With rev-vdW-DF2, we obtain for W4S3Se5 [P3m1, No. 156] (biaxially strained by -2% in the (0001) plane) a m_e* of 0.46 m₀.
Calculations on Mg2Cd4Se3Te3 [P3m1] (-0.8% uniaxial strain along [11-20]) with DFT-r2SCAN (remark: doubtful: the differences between the cells may be largely numerical noise or rounding) yield a m_e* of 0.15 m₀.
Calculations on KNaSbNbO6 [F-43m, No. 216] (biaxially strained by +3% in the (110) plane) with mBJ (remark: doubtful) yield a m_e* of 0.34 m₀.
With PW91, we obtain for In3GaP4 [P-43m, No. 215] a m_e* of 0.07 m₀.
Calculations on Li3BiO4 [Pmn21] with DFT (LDA) yield a m_e* of 0.47 m₀.
Calculations on ScYAl2N4 [P4/mmm, No. 123] with SCAN yield a m_e* of 0.35 m₀.
Calculations on Sn5S9Se [P3m1, No. 156] with PBE+D3(BJ) yield a m_e* of 0.39 m₀.
Calculations on Ce2ZrO6 [Immm, No. 71] (+1.5% (100) biaxial strain, out-of-plane dimension fixed) with DFT-PBE (remark: doubtful) yield a m_e* of 5.49 m₀.
Measurements on In2O3 (cubic, Ia-3) find an electron mass of 0.3 m_e. With r²SCAN+D4, we obtain for indium(III) oxide [C2/m, No. 12] a m_e* of 0.19 m₀.
With DFT-PBE, we obtain for elpasolite-type Cs2AgInF6 (uniaxial [001] strain of -3%) a m_e* of 0.44 m₀.
With rev-vdW-DF2, we obtain for Sn2SSe [Pmn21, No. 31] a m_e* of 0.17 m₀.
With DFT-r2SCAN, we obtain for β-tin(IV) nitride a m_e* of 0.11 m₀.
Calculations on BaPbF4 [R-3m, No. 166] with DFT-PBE yield a m_e* of 0.62 m₀.
Calculations on MoSeTe [P63mc, No. 186] with rev-vdW-DF2 yield a m_e* of 0.53 m₀.
With r²SCAN+rVV10, we obtain for InGaB2N4 [P3m1, No. 156] a m_e* of 0.34 m₀.
Calculations on YGa4AlN6 [Cm, No. 8] with DFT-PBEsol yield a m_e* of 0.21 m₀.